Calculated properties

PbSi₃Ge₄ in P3m1 was studied in rMS-RPBEl, where its electronic DOS in a window of about ±0.2 eV centered on the Fermi energy equals 0.134 states/eV per atom.

LaBaSi₂Ge₂ in P-3m1 (constrained to the BaLaAl₂Ge₂ lattice) was studied in r2SCAN meta-GGA, where its electronic DOS in a window of about ±0.2 eV centered on the Fermi energy equals 0.503 states/eV per atom, its unscreened plasma energy averaged over polarisation directions equals 4.363 eV, its Drude plasma frequency for light polarized in the basal plane equals 4.990 eV, its ħω_p,c equals 2.704 eV, its orientationally averaged ρλ figure of merit equals 16.75 10⁻¹⁶ Ω m² and its in-plane ρλ product equals 13.59 10⁻¹⁶ Ω m².

AuPtLaMg in R3m was studied in r2SCAN meta-GGA, where its electronic DOS in a window of about ±0.2 eV centered on the Fermi energy equals 0.451 states/eV per atom, its Fermi velocity averaged over the Fermi surface equals 5.853 10⁵ m/s, its unscreened plasma energy averaged over polarisation directions equals 4.489 eV, its Drude plasma frequency for light polarized in the basal plane equals 4.950 eV, its ħω_p,c equals 3.382 eV and its orientationally averaged ρλ figure of merit equals 17.41 10⁻¹⁶ Ω m².

Within MS-B86bl, PtIrLa in Imma is found to have an electronic DOS in a window of about ±0.2 eV centered on the Fermi energy of 0.665 states/eV per atom.

Sc3IrRh2Ga3 in P-62m was studied in HSE06 hybrid DFT (remark: doubtful), where its electronic DOS in a window of about ±0.2 eV centered on the Fermi energy equals 0.434 states/eV per atom.

Within DFT-LDA, HfScB₄ in Immm is found to have an electronic DOS in a window of about ±0.2 eV centered on the Fermi energy of 0.203 states/eV per atom.

Within DFT-LDA, Ru5Cu3 in Amm2 is found to have an electronic DOS in a window of about ±0.2 eV centered on the Fermi energy of 1.117 states/eV per atom.

Within LAK, Al₄La₃Ge₂ in P-62m is found to have an electronic DOS in a window of about ±0.2 eV centered on the Fermi energy of 0.297 states/eV per atom.

Within r2SCAN meta-GGA, WScMgCaO₆ in Cm is found to have an electronic DOS in a window of about ±0.2 eV centered on the Fermi energy of 0.440 states/eV per atom.

Within DFT (PBEsol), NiPtFe in I4mm (+0.8% (110) biaxial strain) is found to have an electronic DOS in a window of about ±0.2 eV centered on the Fermi energy of 0.783 states/eV per atom, a Fermi velocity averaged over the Fermi surface of 4.122 10⁵ m/s, a DOS spin polarization near EF of -45.61 %, a largest atomic spin magnetic moment of 2.809 μ_B, a strain energy Es of 1.306 meV per atom and a direction-averaged in-plane stress σip (positive for tension) of 2.100 GPa.

Within HSE12s, TiWTaC₃ in R3 is found to have an electronic DOS in a window of about ±0.2 eV centered on the Fermi energy of 0.699 states/eV per atom.

Within DFT (PBEsol), CuTiZr in Imma is found to have an electronic DOS in a window of about ±0.2 eV centered on the Fermi energy of 1.541 states/eV per atom, a shear modulus (VRH average) of 39.64 GPa, a Hill-averaged Young's modulus of 107.3 GPa, an unscreened plasma energy averaged over polarisation directions of 3.608 eV, an orientationally averaged ρλ figure of merit of 8.908 10⁻¹⁶ Ω m² and a VRH Poisson's ratio of 0.354.

Within BEEF-vdW, V5Ni in P2/m (+1% biaxial strain in the (001) plane) is found to have an electronic DOS in a window of about ±0.2 eV centered on the Fermi energy of 1.325 states/eV per atom, a strain energy Es of 1.916 meV per atom and a direction-averaged in-plane stress σip (positive for tension) of 2.374 GPa.

Within DFT-LDA, CuZr₄ in I4/mmm (constrained to the Zr₄Ag lattice) is found to have an electronic DOS in a window of about ±0.2 eV centered on the Fermi energy of 1.012 states/eV per atom.

Within BEEF-vdW, Nb2IrPt5 in I4/mmm (-3% uniaxial strain along [100], other dimensions held) is found to have an electronic DOS in a window of about ±0.2 eV centered on the Fermi energy of 0.983 states/eV per atom, a strain energy Es of 20.37 meV per atom and a σ (uniaxial, tension positive) of -14.25 GPa.

W₂V in C2/m was studied in HSE06 hybrid DFT, where its electronic DOS in a window of about ±0.2 eV centered on the Fermi energy equals 0.443 states/eV per atom.

Hf₄BN in Cmmm was studied in mBEEF, where its electronic DOS in a window of about ±0.2 eV centered on the Fermi energy equals 0.544 states/eV per atom.

Within rVV10, MAX-phase niobium germanium carbide is found to have an electronic DOS in a window of about ±0.2 eV centered on the Fermi energy of 0.396 states/eV per atom.

Within r2SCAN+rVV10, ZnAgPt₂ in P4/mmm (P = 6 GPa) is found to have an electronic DOS in a window of about ±0.2 eV centered on the Fermi energy of 0.293 states/eV per atom.

Within HISS, GaHgSSe in R3m is found to have an electronic DOS in a window of about ±0.2 eV centered on the Fermi energy of 0.457 states/eV per atom.

Ta2Zr2GeSi in P4mm (on the lattice of Ta2V2GeSi) was studied in DFT-LDA, where its electronic DOS in a window of about ±0.2 eV centered on the Fermi energy equals 0.510 states/eV per atom.

ZrNbSe4 in I-4m2 (-0.5% uniaxial strain along [001]) was studied in DFT-LDA, where its electronic DOS in a window of about ±0.2 eV centered on the Fermi energy equals 0.372 states/eV per atom, its strain energy Es equals 0.153 meV per atom and its σ (uniaxial, tension positive) equals -0.384 GPa.

Within optB88-vdW, CoMn in Pm-3m (+3.6% (110) biaxial strain) is found to have an electronic DOS in a window of about ±0.2 eV centered on the Fermi energy of 0.917 states/eV per atom, a Fermi velocity averaged over the Fermi surface of 3.159 10⁵ m/s, a DOS spin polarization near EF of 80.33 %, a largest atomic spin magnetic moment of 2.873 μ_B, a strain energy Es of 30.54 meV per atom and a direction-averaged in-plane stress σip (positive for tension) of 11.04 GPa.

Within rMS-RPBEl, Al₃AuRu₂ in P4/mmm (constrained to the Ru₂CuAl₃ lattice) is found to have an electronic DOS in a window of about ±0.2 eV centered on the Fermi energy of 0.220 states/eV per atom.

Within HSE06 hybrid DFT, ZnAu₂Sc in Fm-3m is found to have an electronic DOS in a window of about ±0.2 eV centered on the Fermi energy of 0.408 states/eV per atom and a Fermi velocity averaged over the Fermi surface of 8.701 10⁵ m/s.

V₂CSn in P6₃/mmc (constrained to the V₂CGe lattice) was studied in SOGGA11, where its electronic DOS in a window of about ±0.2 eV centered on the Fermi energy equals 0.698 states/eV per atom.

Within vdW-DF, Al₅AgMoNb in Pmm2 is found to have an electronic DOS in a window of about ±0.2 eV centered on the Fermi energy of 0.346 states/eV per atom.

Within r2SCAN meta-GGA, Ir₂FeTa in I-4m2 (remark: not the ground state) is found to have an electronic DOS in a window of about ±0.2 eV centered on the Fermi energy of 0.591 states/eV per atom, a Fermi velocity averaged over the Fermi surface of 3.306 10⁵ m/s, a DOS spin polarization near EF of -26.02 % and a largest atomic spin magnetic moment of 3.028 μ_B.

Within mBEEF, Co₃HfB in Pm-3m is found to have an electronic DOS in a window of about ±0.2 eV centered on the Fermi energy of 0.302 states/eV per atom.

Within r2SCAN meta-GGA, B5P3NSb in R3m is found to have an electronic DOS in a window of about ±0.2 eV centered on the Fermi energy of 0.050 states/eV per atom.

NbSnS2Se2 in P-3m1 (-2.4% biaxial strain in the (0001) plane) was studied in r2SCAN+D3(BJ), where its electronic DOS in a window of about ±0.2 eV centered on the Fermi energy equals 0.330 states/eV per atom, its strain energy Es equals 14.15 meV per atom and its direction-averaged in-plane stress σip (positive for tension) equals -4.372 GPa.

BiHfAl in P4/nmm was studied in vdW-DF2, where its electronic DOS in a window of about ±0.2 eV centered on the Fermi energy equals 0.379 states/eV per atom.